Calculated properties

Crystal	Space group	Method	Cell volume per atom [Å3/atom]
Sr3Tl2Ge	Cmcm	r²SCAN+rVV10	33.0
Li2GaVO4	I-4m2	r²SCAN+U	8.7